non-crystalline Ga-Zn oxide of metal composition Ga:Zn = 1:1, Zn atom (neighbours O at 1.93, 1.95 and 2.06 Å; H at 1.61 Å; nearest metal Zn at 2.58 Å; 1.61 Å from the defect) at an O vacancy holding two H (charge 0; as two H on metals; the missing O was bonded to 2 Ga and 1 Zn; nearest metals Ga at 1.7 Å, Ga at 2.9 Å, Ga at 3.1 Å, Zn at 3.6 Å and Ga at 3.7 Å) by r2SCAN (remark: not checked against measurements; a learned potential made the glass; includes a lasting rearrangement of the glass; with the core hole its sign may differ) -> initial-state chemical shift of the Zn 1s binding energy from its mean in the defect-free film 0.30 eV, Zn 1s binding energy shift in the initial-state approximation, relative to the same atom without the defect -0.46 eV